BiGeScTe4 (space group R3m, No. 160), nanosheet, 1 ML | rev-vdW-DF2 (remark: doubtful) | ionisation energy 4.77 eV